Simulation summary

Calculations on the post-reaction complex for the gas-phase ligand metathesis WOCl₄ + AlH₃ → WH(O)Cl₃ + AlH₂Cl (S = 0) with ωB97X-D3(BJ) yield an Al-Cl bond distance (bond that forms during the reaction) of 2.10 angstrom and an Al–Cl Mayer BO (bond made in the reaction) of 1.18.

With detailed balance with unit sticking on rev-vdW-DF2, we obtain for C₂H₂ adsorbed on the Al/Rh-terminated RhAl(110) surface (remark: this method missed its lab check on binding energies) a desorption rate constant at 200 °C, log10(k/s⁻¹) of -7.7, a desorption rate constant at 300 °C, log10(k/s⁻¹) of -3.4 and a desorption rate constant at 400 °C, log10(k/s⁻¹) of -0.4.